Task: estimate the OFR2 result for orthorhombic Nb4VGe (Amm2) (remark: doubtful: it includes the strain energy of another functional's geometry).
Answer: formation enthalpy -0.15 eV per atom

Q: What does r2SCAN+rVV10 give for HfZrS2Te2 (P3m1)?
A: The formation enthalpy is -1.43 eV per atom.

Q: What does WC give for monoclinic Ba2SrMgZn2Se6 (C2/m) (remark: doubtful: it includes the strain energy of another functional's geometry)?
A: The formation enthalpy is -1.46 eV per atom.

Q: What does HSE06 give for orthorhombic Ba2GaSn (Amm2) (remark: doubtful: it includes the strain energy of another functional's geometry)?
A: The formation enthalpy is -0.61 eV per atom.

Task: estimate the N12 result for triclinic Lu3AuO6 (P-1).
Answer: formation enthalpy -2.67 eV per atom

Task: estimate the LDA result for KRbLaYTe3S (Pm).
Answer: formation enthalpy -1.60 eV per atom

Q: What does r2SCAN+SOC give for monoclinic YInSc2Al2N6 (Cm)?
A: The formation enthalpy is -1.37 eV per atom.

Q: What does PET-OMAD-S+D3(BJ) (machine-learned potential) give for monoclinic In2AlGaSe4 (Cm) (remark: doubtful: it relaxed to a cell whose proportions differ from the given one's by over 8%)?
A: The formation enthalpy is -0.50 eV per atom.

Task: estimate the optB86b-vdW result for rhombohedral In4GaP2Sb3 (R3m) (remark: doubtful: it includes the strain energy of another functional's geometry).
Answer: formation enthalpy -0.08 eV per atom

Task: estimate the MACE-MPA-0+D3(BJ) (machine-learned potential) result for monoclinic BaSrTeBr2 (P2/m).
Answer: formation enthalpy -2.15 eV per atom

Task: estimate the r2SCAN result for hexagonal Na2AuCuTe2 (P-6m2).
Answer: formation enthalpy -0.59 eV per atom

Task: estimate the r2SCAN result for BaCuZn2Ga (Imm2).
Answer: formation enthalpy -0.22 eV per atom